Simulation summary

the transition state of the gas-phase protolysis Co(CH2CHCH2)(CO)3 + N2H4 → Co(NH2NH)(CO)3 + CH3CHCH2 (singlet path) was studied in ωB97X-D3(BJ), where its r(H–C) for the bond being formed equals 1.34 Å and its MBO of the forming H–C bond equals 0.61. Within r2SCAN+rVV10, a rearranged form of fluorinated β-Ga2O3(010), with terminal F and bridging F, after adsorbing 4.4 HF per nm² (1.37 nm² cell) (remark: a rebuilt layer, which a real surface needn't reach) is found to have a mean net atomic charge (Bader) before modification, surface Ga that gains 1 added F neighbours of 2.07 e, a ⟨q_Bader⟩ after modification, surface Ga coordinated by 1 added F of 2.12 e, an average intact back-bond distance to F and O prior to modification, for surface Ga subsequently coordinated by 1 added F of 1.950 Å and a mean bond length of the unbroken Ga–F and Ga–O backbonds after surface modification (surface Ga bound to 1 of the added F atoms) of 1.952 Å. the RhCl(CO)2 + Si → Rh(CO)2 + SiCl reaction with all species adsorbed on Rh(111) was studied in harmonic transition-state theory on r2SCAN+rVV10//rev-vdW-DF2 (remark: the same calculation in rev-vdW-DF2 missed its lab check on barriers; the slab's lower magnetic state isn't used), where its log10(kf/s⁻¹) at 200 °C, per site at unit coverages equals 6.6, its log10(kf/s⁻¹) at 300 °C, per site at unit coverages equals 7.6, its log10(kf/s⁻¹) at 400 °C, per site at unit coverages equals 8.4 and its log10(k_rev/s⁻¹) at 300 °C, per site at unit coverages equals 5.1. Within rev-vdW-DF2//r2SCAN+rVV10, the reaction Hf(NMe2)4 → C8H23HfN4* + H* (by C-H scission; Hf(NMe2)4 = tetrakis(dimethylamido)hafnium) at a full inhibitor layer of methanethiol (bound by MeSH → CH3S* + ½ H2; 6.3 per nm²) on pristine Ru(0001) (1.57 nm² cell) (remark: not checked against measurements) is found to have a transition-state level, with the zero of energy at the separated reactants of 1.51 eV, an activation barrier from the adsorbed state of 2.09 eV, a ΔETS, inhibited minus uninhibited surface, each at its best site of 4.34 eV and a ΔE, separated reactants → adsorbed products of 0.82 eV. an unsupported 3-cation-layer ZrO2 (011) slab cleaved from the monoclinic P21/c phase (bare) was studied in r2SCAN+rVV10 (remark: not checked against measurements), where its average bond length of 2-fold coordinated O at the surface with the higher vacuum level equals 1.99 Å, its mean net atomic charge from Bader analysis for oxygen bonded to 2 cations at the surface with the higher vacuum energy level equals -1.24 e, its average bond length of 3-fold coordinated O at the surface with the higher vacuum level equals 2.13 Å and its mean net atomic charge from Bader analysis for oxygen bonded to 3 cations at the surface with the higher vacuum energy level equals -1.33 e. amorphous indium gallium oxide (2:1 In:Ga) with one O replaced by N (at an O site originally bonded to Ga at 1.87 Å, Ga at 1.92 Å, In at 2.24 Å) was studied in HSE06 (relaxed in HSE06) (remark: a learned potential made the glass; not checked against measurements, and a related check on crystals missed; one site in one model; may include the glass's own relaxation), where its (+/0) donor level below the conduction band equals -0.29 eV, its (0/-) acceptor level below the conduction band equals 0.94 eV, its (+/-) transition level above the valence band equals 2.23 eV, its (+/0) donor level above the valence band equals 2.84 eV and its (0/-) acceptor level above the valence band equals 1.61 eV. Within PW6B95-D3(BJ)//ωB97X-D3(BJ), the reactant complex of the gas-phase reaction Ru(EtCp)(dmpd) + Si(OH)(NH2)3 → Ru(OSi(NH2)3)(EtCp) + Hdmpd (singlet; second reactant: a molecular model of a silanol on nitride; surface modeled: silicon nitride; Hdmpd: 2,4-dimethyl-1,3-pentadiene, dmpd: 2,4-dimethylpentadienyl) (remark: not checked against measurements) is found to have a ΔH(298 K) relative to separated reactants of -38.9 kJ mol⁻¹. the SiBr4/NiAl(110) adsorption system with a bare substrate (coverage 1.08 per nm², intact) was studied in r2SCAN+rVV10 (remark: at best metastable, as a reacted form is lower in r2SCAN+rVV10), where its E_def,surf equals 0.00 eV, its adsorbate distortion energy equals 0.00 eV, its interaction energy of the deformed adsorbate and surface equals -0.47 eV, its non-local dispersion part of the adsorption energy equals -0.35 eV, its ZPE change on adsorption equals 0.00 eV and its highest harmonic vibrational frequency of the adsorbate equals 491 1/cm. the gas-phase dissociation TaF5(PMe3)⁻ → TaF5⁻ + PMe3 was studied in ωB97M-V//ωB97X-D3(BJ) (remark: not checked against measurements), where its dissociation energy (T = 0 K) equals 0.70 eV. The band of the symmetric N-H stretch of NH2 bonded to Mo (one mode per cell) at the reacting site after the step N-MoF5* + NH3 → N-MoF4(NH2)* + HF (earlier: MoF6 binds at N-H and loses F as HF; one surface proton had also moved) on (0001)-oriented β-Si3N4 with 6.0 NH2 and 6.0 NH surface species per nm² (1.5 nm² cell) was studied in rev-vdW-DF2 (remark: not checked against measurements; the product may have lower forms), where its IR intensity per cell with the field normal to the surface equals 13 km/mol. Within rev-vdW-DF2, Al(CH3CH(CH2)CH3)3 adsorbed on Al-terminated θ-CuAl2(001) precovered with 1.6 acac per nm² (1.83 nm² cell, acac: acetylacetonate) is found to have a shortest bond between an Al atom of the adsorbate and an Al atom of the surface of 2.63 Å, a d_min(C–Al), adsorbate C to surface Al of 2.12 Å, a longest Al–C bond in the adsorbed species of 2.37 Å, a d_max(C-C) within the adsorbate of 1.55 Å and a r(Al–H) within the adsorbate of 1.96 Å. In replacing Ni (In(Ni)) in nickel monosilicide in Pnma, orthorhombic was studied in RPBE (remark: not checked against measurements), where its defect formation energy relative to the lowest-energy In site at the Ni-rich limit where a native defect becomes spontaneous equals 3.60 eV, its defect formation energy relative to the lowest-energy In site at the Si-rich limit where a native defect becomes spontaneous equals 0.00 eV and its E_f − E_f,min for In sites at mid-range chemical potentials equals 1.73 eV. Within HSE06 ΔSCF on r2SCAN+rVV10 geometries, a surface O atom (bonded to H and Si, and to Ru of the adsorbate; 0.3 Å below the adsorbate-free surface's top heavy atom) beside the adsorbed product of the step Ru(chd)(CO)3 → Ru(chd)(CO)2* + CO (chd = 1,3-cyclohexadiene) on α-cristobalite SiO2(101) surface with 4.9 single silanol groups per nm² (coverage 0.61 per nm²) (remark: its lab check passed, but had no case like this; the product may have lower forms) is found to have an O 1s core ionization energy (relative to the vacuum level of the surface with no adsorbate, calibrated using one experimental peak) of 538.78 eV and an O 1s CLS relative to the substrate component of 0.83 eV. CH3CH2I on (CH3)3CN-precovered Mo(110) (2.9 (CH3)3CN/nm²) (1.75 nm² cell) was studied in RPBE//rev-vdW-DF2 (remark: the same calculation in rev-vdW-DF2 missed its lab check on clean surfaces; the clean surface's cell may differ in width), where its ΔE_ads relative to the clean surface (positive = weaker adsorption) equals 0.99 eV. Within r2SCAN-D4//ωB97X-D3(BJ), the gas-phase dissociative electron attachment e⁻ + InMe(NHMe) → In(NHMe)⁻ + CH3 (remark: not checked against measurements) is found to have a thermodynamic threshold energy at 0 K of 0.53 eV. Within rev-vdW-DF2//r2SCAN+rVV10, SiH(NMe2)3 adsorbed on 4H-SiC(0001), with one OH on each top Si atom (coverage 1.02 per nm², intact) (remark: not checked against measurements; an idealized termination) is found to have an adsorption energy E_ads (negative = exothermic) of -0.52 eV. A C atom (bonded to 3 H and O; one of 4 alike) of gaseous tetramethoxotin (Sn(OMe)4) (isolated molecule) was studied in RPBE ΔSCF on r2SCAN+rVV10 geometries, where its C 1s core ionization energy (vacuum-level reference, calibrated using one measured peak) equals 291.96 eV and its C 1s core-level shift with respect to C bound to 4 H atoms in gaseous CH4 equals 1.12 eV. Ni impurity at the fcc Cu Σ9 (221)[1-10] symmetric tilt GB (substituting for Cu, 5.21 solute atoms per nm²) was studied in r2SCAN + Landauer transport (remark: this method missed its lab check on pure metals' clean boundaries; the solute hardly binds there; the solute's site lies off the boundary plane; may not be converged), where its solute-induced increase in specific grain boundary resistance equals 0.065 fΩ m², its specific resistance equals 0.315 fΩ m², its mean electron reflection probability equals 26.4 % and its Landauer conductance per unit area equals 0.8390 ×10¹⁵ S/m². Within ωB97M-V/C-PCM//B3LYP-D4, the formation of H2O and GeH2(OH)(SiH3) from H2O2 and SiH3(GeH3) in aqueous solution (undissociated molecules at 1 mol/L in pure water, no explicit solvent) (remark: checked against only a few measurements) is found to have a ΔG_rxn at 25 °C of -344.6 kJ mol⁻¹. a neutral P atom interacting with a neutral Cr atom in vacuum (lowest electronic state found, spin-unrestricted) was studied in scalar-relativistic r2SCAN, where its difference between the numbers of majority- and minority-spin electrons at 0.5 Å equals 1, its difference between the numbers of majority- and minority-spin electrons at 0.8 Å equals 3, its difference between the numbers of majority- and minority-spin electrons at 0.9 Å equals 3, its difference between the numbers of majority- and minority-spin electrons at 1 Å equals 1, its difference between the numbers of majority- and minority-spin electrons at 1.1 Å equals 3 and its difference between the numbers of majority- and minority-spin electrons at 1.2 Å equals 3. C replacing In (C(In)) in ordered In0.125Al0.875N in Cm, monoclinic (an ordered alloy) was studied in hybrid DFT (HSE06) (remark: this method missed its lab check), where its upper limit of the stable charge-state range equals 1 e and its lowest thermodynamically stable charge state equals -1 e. Within r2SCAN on r2SCAN+rVV10 geometries, the reaction Hf-O + HF → Hf-F + H-O of one molecule with one Hf-O bond in Hf2Si2O5N2 in the amorphous state (at one 2.02 Å bond picked for a low transition state, with the attacked Hf bonded to 6 O, and the leaving O to 2 Hf at an angle of 104° to the bond) (remark: the same calculation in r2SCAN+rVV10 missed its lab check on reaction energies; a learned potential made the glass; other bonds change too; the search is unsure in glasses with a metal; the molecule falls apart with no barrier; the attacked bond doesn't fully break; includes a lasting rearrangement of the glass) is found to have an energy change on reaction, starting from the free gas and the gas-free glass (negative when favoured) of -1.97 eV. the gas-phase silylation HfF4 + Si2H6 → Hf(SiH3)F3 + SiH3F was studied in ωB97X-D3(BJ), where its bond length r(Hf–F) (reactant 1, reacting bond) equals 1.90 Å, its Mayer bond order in reactant 1 of the Hf–F bond involved in the reaction equals 0.98, its Hirshfeld partial charge on the Hf atom of the first reactant equals 1.07 e, its interatomic distance of the second reactant's Si–Si bond involved in the reaction equals 2.33 Å, its Mayer bond order (MBO) of the second reactant's reacting Si–Si bond equals 0.95 and its second reactant's Hirshfeld charge on the reaction-site silicon atom equals 0.2 e. the aqueous cleavage of the Ge-O bond of GeH2(GeH3)-OH (a cluster model of germanium) by HF (3 further explicit waters, etchant at 1 mol/L, associative path) was studied in ωB97M-V/SMD//B3LYP-D4 (remark: this method missed its lab check; the change with temperature is unreliable), where its free energy of activation ΔG_act (80 °C, max. rise from reactants or any prior minimum) equals 76.1 kJ mol⁻¹ and its log10 of the per-bond transition state theory rate in s⁻¹ at 80 °C in 1 M etchant equals 1.6.